Within DD-RSH-CAM, a carbon dopant on a selenium site in hexagonal CdSe is found to have a distance between C and its nearest neighbor Cd in the -1 charge state of 2.20 Å, a C dopant offset from the lattice site at q = -1 of 0.05 Å, a distance between C and its nearest neighbor Cd in the -2 charge state of 2.15 Å and a C dopant offset from the lattice site at q = -2 of 0.01 Å.